Simulation summary

Formula; Case; Theory; Remark; Scissile F–C bond length in the transition structure [Å]; Lower bound on the imaginary frequency of the transition state [1/cm]
unpassivated surface of amorphous Al2O3; etch step CH3F(g) → CH3 (on 1 O) + F (on 1 Al), with the surface's O-Al and O-Al formed, and O-Al parted (CH3F breaking its C-F bond), 1.11 nm² slab model; r2SCAN+rVV10; one patch of a glass that a learned potential made; 2.04; 338